DFT results

Ce1 N4 Sr2 Zr1 in P2/m, #10, superlattice, 1/1 stacking / HSE / formation energy from the elements: -1.39 eV/atom
Mg2TiNb2In in Cm, 2 + 2 superlattice / r²SCAN (remark: doubtful: it includes the strain energy of another functional's geometry) / formation energy from the elements: 0.09 eV/atom